First-principles data

## NiCu (I41/amd), +2.25% biaxial strain in the (001) plane
WC results
total density of states (TDOS) at EF: 1.047 states/eV per atom
average vF: 1.911 10⁵ m/s

## monoclinic NiPdCo5 (Cm, No. 8), +2% biaxial strain in the (001) plane
PBE results
longest Pd bond length in the first coordination shell: 2.623 Å
(001) out-of-plane strain: -2.220 %